Calculated properties

According to DFT-r2SCAN, TlCuCd2Sb2Se2S4 [Pmn21] has a density of 4.66 g/cm³, an energy above competing phases of 125 meV/atom and a cohesive energy of 2.89 eV/atom.